ordered SiAs0.5P0.5, ultrathin sheet, in-plane strain: +1%, biaxial / revTPSS (remark: doubtful) / CBM depth below vacuum: 4.02 eV